Calculated properties

- V6Mo [R-3, no. 148], +1.5% biaxial strain in the (0001) plane: r²SCAN (remark: doubtful: two programs disagree under PBEsol) shortest distance from V to its first shell of neighbours 2.568 Å
- Ag2VPO6 [C2/m, no. 12]: r²SCAN shortest distance from V to its first shell of neighbours 1.624 Å, longest distance from V to its first shell of neighbours 1.692 Å
- V2MoO8 [Cmm2], +2% biaxial strain in the (001) plane, other dimensions held: r²SCAN (remark: doubtful: two programs disagree under PBEsol) shortest distance from V to its first shell of neighbours 1.580 Å
- VRh [P2/m, no. 10]: r²SCAN shortest distance from V to its first shell of neighbours 2.483 Å, longest distance from V to its first shell of neighbours 2.788 Å